According to hybrid DFT (HSE06), a Te substitutional on Al (site 1 of 2) in monoclinic SrAl4O7 (C2/c) (1 of 8 replaced) (remark: doubtful: the result may have an error that comes from the set-up or the analysis) has a largest spin moment on one atom of 0.193 μB.
According to HSEsol, monoclinic CrPd3Au (C2/c) (remark: not the ground state) has a magnetic moment of 0.80 μB/atom.
At the DFT (LDA) level, cubic Rb2MgCdF6 (Fm-3m) shows a computed widest gap near the Fermi level of 4.804 eV and a computed gap between filled and empty levels of 4.804 eV.
At the DFT (PBEsol) level, monoclinic Sc3Ru4In (C2/m) shows a density of states within about 0.4 eV of the Fermi level of 0.882 states/eV per atom.
According to HISS, a neutral vacancy on the Sr sublattice (15-fold site) in monoclinic Sr4Ca3Au2 (C2/m) (27 atoms per supercell) has a density of states within about 0.4 eV of the Fermi level of 0.716 states/eV per atom.
At the r²SCAN+D3(BJ)-ATM level, a Sb substitutional on Ir in rhombohedral Ca4IrO6 (R-3c) (1 of 4 replaced) (remark: doubtful: it includes the strain energy of another functional's geometry) shows a substitution energy of -2.36 eV.
According to HISS+SOC, a (100) slab of orthorhombic ScTaCo2Bi2 (Pmn2_1) (8.6-Å-thick slab) (remark: doubtful: it includes the strain energy of another functional's geometry) has a surface energy of 1.63 J/m2.
According to hybrid DFT (HSE06), monoclinic Cs2Al2P2S (C2/m) has a volume of 28.1 Å³/atom.
At the hybrid DFT (HSE06) level, monoclinic HfTa3Pt4Si4 (Pm) shows a density of states within about 0.4 eV of the Fermi level of 0.374 states/eV per atom and an energy of mixing from HfPtSi and TaPtSi in the Pnma structure of 7.179 meV/atom.
At the DFT (PBEsol) level, a (110) slab of tetragonal Ti2Ag5 (I4/mmm) (4.1-Å-thick slab) shows a work function of 4.25 eV.
At the r²SCAN+D3(BJ) level, a sheet of PtV2Te6 (C2/m) (1 layer) shows a density of states within about 0.2 eV of the Fermi level of 0.448 states/eV per atom, a spin polarisation near the Fermi level of 48.79 % and a largest spin moment on one atom of 1.729 μB.
At the DFT (PBEsol) level, a (100) slab of orthorhombic CuGe2P3 (Imm2) (7.6-Å-thick slab) shows a surface energy of 0.86 J/m2.
At the hybrid DFT (HSE06) level, tetragonal ZrF4 (I4_1/amd) shows a lattice constant a of 6.523 Å and a lattice constant c of 5.782 Å.
At the PET-MAD-S 1.6 (machine-learned potential) level, hexagonal ScAuSn (P-62m) shows a formation energy of -0.65 eV/atom.
At the HISS level, a (110) slab of tetragonal RuFe2Al3 (P4/mmm) (8.2-Å-thick slab) (remark: doubtful: the cells may be in different spin or electronic states, so their differences needn't come from the stated change) shows a work function of 4.51 eV.
At the hybrid DFT (HSE06) level, Ca2In4O7N (P1) (middle pair) (remark: doubtful: it includes the strain energy of another functional's geometry) shows an interaction energy of the pair (negative for attraction) of 0.064 eV.